{"formula": "gaseous GaMe2(SH)", "case": "name: dimethyl(sulfanyl)gallium", "xc": "B2GP-PLYP-D3(BJ)//ωB97X-D3(BJ)", "remark": "not checked against measurements", "IE_v [eV]": 9.51, "adiabatic ionization energy (AIE) [eV]": 8.89, "EA_ad [eV]": 0.15, "VDE (anion) [eV]": 1.09}
{"formula": "gaseous AlMe(SH)", "case": "name: methyl(sulfanyl)aluminium", "xc": "B2GP-PLYP-D3(BJ)//ωB97X-D3(BJ)", "remark": "not checked against measurements", "IE_v [eV]": 7.48, "adiabatic ionization energy (AIE) [eV]": 6.65, "vertical electron affinity (VEA) [eV]": 0.96, "EA_ad [eV]": 1.34, "VDE (anion) [eV]": 1.64}
{"formula": "gaseous ReI3", "case": "name: rhenium triiodide", "xc": "ωB97M-V//ωB97X-D3(BJ)", "remark": "not checked against measurements", "IE_v [eV]": 8.16, "adiabatic ionization energy (AIE) [eV]": 7.84, "EA_ad [eV]": 3.05}
{"formula": "gaseous ZrCpCl3", "case": "name: trichloro(cyclopentadienyl)zirconium", "xc": "ωB97M-V//ωB97X-D3(BJ)", "remark": "not checked against measurements", "IE_v [eV]": 9.82, "adiabatic ionization energy (AIE) [eV]": 9.32, "vertical electron affinity (VEA) [eV]": 0.63, "EA_ad [eV]": 1.17, "VDE (anion) [eV]": 1.55}
{"formula": "gaseous Nb(OMe)3", "case": "name: trimethoxoniobium", "xc": "B2GP-PLYP-D3(BJ)//ωB97X-D3(BJ)", "remark": "not checked against measurements", "IE_v [eV]": 5.67, "adiabatic ionization energy (AIE) [eV]": 5.59}
{"formula": "gaseous Ir(NH2)3", "case": "name: triamidoiridium", "xc": "PBE0-D3(BJ)//ωB97X-D3(BJ)", "remark": "not checked against measurements", "IE_v [eV]": 7.53, "adiabatic ionization energy (AIE) [eV]": 7.55, "EA_ad [eV]": -0.12, "VDE (anion) [eV]": 1.13}
{"formula": "gaseous CdMe", "case": "name: methylcadmium", "xc": "r2SCAN-D4//ωB97X-D3(BJ)", "remark": "not checked against measurements", "IE_v [eV]": 7.20, "adiabatic ionization energy (AIE) [eV]": 7.15, "vertical electron affinity (VEA) [eV]": 0.75, "EA_ad [eV]": 0.85, "VDE (anion) [eV]": 0.88}
{"formula": "gaseous GaMe(OH)2", "case": "name: dihydroxo(methyl)gallium", "xc": "CCSD(T)//ωB97X-D3(BJ)", "remark": "not checked against measurements", "IE_v [eV]": 11.17, "adiabatic ionization energy (AIE) [eV]": 10.07, "EA_ad [eV]": 0.15, "VDE (anion) [eV]": 1.18}
{"formula": "gaseous CBrI3", "case": "name: bromotriiodomethane", "xc": "ωB97M-V//ωB97X-D3(BJ)", "IE_v [eV]": 9.15}
{"formula": "gaseous Zr(vinyl)4", "case": "name: tetravinylzirconium", "xc": "ωB97M-V//ωB97X-D3(BJ)", "remark": "not checked against measurements", "IE_v [eV]": 8.99, "adiabatic ionization potential with rearrangement of the cation [eV]": 5.22, "EA_ad [eV]": 0.52, "VDE (anion) [eV]": 0.95}
{"formula": "gaseous WHF5", "case": "name: pentafluorohydridotungsten", "xc": "B2GP-PLYP-D3(BJ)//ωB97X-D3(BJ)", "remark": "not checked against measurements", "IE_v [eV]": 12.79, "adiabatic ionization potential with rearrangement of the cation [eV]": 8.95, "vertical electron affinity (VEA) [eV]": 2.11, "EA_ad [eV]": 3.04, "VDE (anion) [eV]": 3.58}
{"formula": "gaseous Ti(MeCp)Cl3", "case": "name: trichloro(methylcyclopentadienyl)titanium", "xc": "PBE0-D3(BJ)//ωB97X-D3(BJ)", "remark": "not checked against measurements", "IE_v [eV]": 9.24, "adiabatic ionization energy (AIE) [eV]": 8.85, "vertical electron affinity (VEA) [eV]": 1.61, "EA_ad [eV]": 2.09, "VDE (anion) [eV]": 2.40}